Simulation summary

We ran HSE06 on tetragonal PbTiO3 (space group P4mm) and found that its computed bandgap is 2.87 eV.